Compound & Space group & Theory & Result & experimental value \\
\hline
AuHfNi & No. 187 & r2SCAN & density 14.60 g/cm³; decomposition energy (negative if stable) 239 meV/atom; crystal binding energy relative to isolated atoms 5.14 eV/atom; DOS at E_F 0.78 per eV per atom & - \\
Sn3WO6 & P63 & r2SCAN+rVV10 & density 6.13 g/cm³; decomposition energy (negative if stable) 93 meV/atom; crystal binding energy relative to isolated atoms 5.33 eV/atom & - \\
N₈Ti₃Tm₅ & No. 166 & r2SCAN & density 9.60 g/cm³; decomposition energy (negative if stable) 99 meV/atom; DOS at E_F 0.29 per eV per atom & - \\
BiTl₅ & No. 12 & r2SCAN+rVV10 & density 11.41 g/cm³; decomposition energy (negative if stable) 0 meV/atom; crystal binding energy relative to isolated atoms 2.41 eV/atom; DOS at E_F 0.39 per eV per atom & - \\
BeTe₄Zn₃ & No. 215 & r2SCAN+rVV10 & density 5.58 g/cm³; decomposition energy (negative if stable) 12 meV/atom; crystal binding energy relative to isolated atoms 2.87 eV/atom & - \\
Pr₂Sb₄Zn & No. 115 & r2SCAN & density 7.02 g/cm³; decomposition energy (negative if stable) -3 meV/atom; DOS at E_F 0.37 per eV per atom & - \\
CoGa₈Li₂ & No. 123 & r2SCAN & density 6.11 g/cm³; decomposition energy (negative if stable) 62 meV/atom; crystal binding energy relative to isolated atoms 2.96 eV/atom; DOS at E_F 0.29 per eV per atom & - \\
SnTe₄Zr & No. 36 & r2SCAN+rVV10 & density 6.23 g/cm³; decomposition energy (negative if stable) 5 meV/atom; crystal binding energy relative to isolated atoms 3.89 eV/atom & - \\
ordered GaSe₀.₅S₀.₅ & No. 187 & r2SCAN+rVV10 & density 4.51 g/cm³; decomposition energy (negative if stable) 12 meV/atom; crystal binding energy relative to isolated atoms 3.67 eV/atom & - \\
AsCoS & No. 198 & r2SCAN+rVV10 & density 6.47 g/cm³; decomposition energy (negative if stable) 7 meV/atom; crystal binding energy relative to isolated atoms 4.22 eV/atom & density 6330 kg/m³, or 6.33 g/cm³ (cobaltite) \\
Ge₂TaTi₂ & No. 127 & r2SCAN & density 8.75 g/cm³; decomposition energy (negative if stable) -1 meV/atom; crystal binding energy relative to isolated atoms 5.66 eV/atom; DOS at E_F 0.43 per eV per atom & - \\
Cd3Te2S & P3m1 & r2SCAN+rVV10 & density 5.54 g/cm³; decomposition energy (negative if stable) 45 meV/atom; crystal binding energy relative to isolated atoms 2.57 eV/atom & - \\
N₂PtSr₂ & No. 139 & r2SCAN+rVV10 & density 7.04 g/cm³; decomposition energy (negative if stable) 3 meV/atom; crystal binding energy relative to isolated atoms 4.71 eV/atom & - \\
farringtonite-type Co₃O₈P₂ & - & r2SCAN+U & density 3.80 g/cm³; decomposition energy (negative if stable) -46 meV/atom & density 3.8 g/cm³ (monoclinic) \\
LuCuAsO & P4/nmm & r2SCAN+rVV10 & density 8.82 g/cm³; decomposition energy (negative if stable) 48 meV/atom; crystal binding energy relative to isolated atoms 5.51 eV/atom; DOS at E_F 0.38 per eV per atom & - \\
Al₂Se₆Zn₃ & No. 5 & r2SCAN+rVV10 & density 4.69 g/cm³; decomposition energy (negative if stable) 15 meV/atom; crystal binding energy relative to isolated atoms 3.51 eV/atom & - \\